{"compound": "BaMg2SeS2", "space_group": "Immm", "system": "-1.5% uniaxial strain along [001]", "method": "r2SCAN meta-GGA", "static permittivity": 14.8}
{"compound": "NbAlCa2O6", "space_group": "I4/m", "lab value": "CaAl0.5Nb0.5O3 (alloy, perovskite): static permittivity 23", "method": "DFT (PBEsol)", "static permittivity": 30.8}
{"compound": "ordered LiTa0.5Nb0.5O3", "space_group": "Amm2", "method": "DFT (PBEsol)", "static permittivity": 9.5}
{"compound": "ordered BeHg0.5Zn0.5Se2", "space_group": "Cm", "method": "DFT (PBEsol)", "remark": "doubtful", "static permittivity": 11.8}
{"compound": "ordered Ba0.5Sr0.5CuSF", "space_group": "P4mm", "system": "+2.4% shear strain between [110] and [001]", "method": "DFT (PBEsol)", "static permittivity": 13.5}
{"compound": "LiScCaS3", "space_group": "C2/m", "method": "DFT (PBEsol)", "static permittivity": 17.7}
{"compound": "ZnSiP2", "space_group": "Pna21", "lab value": "ZnSiP2 (I-42d): static permittivity 11.2", "method": "DFT (PBEsol)", "static permittivity": 12.4}
{"compound": "chalcopyrite AlAgS2", "system": "-1% uniaxial strain along [001]", "method": "r2SCAN meta-GGA", "static permittivity": 7.6}